Calculated properties

- TiMgF6 (Fm-3m): hybrid DFT (HSE06) crystal density 2.714 g/cc, mean NN distance 1.880 Å, lattice parameter a 7.695 Å, ⟨dNN⟩ (Ti site, 6-fold coordination) 1.865 Å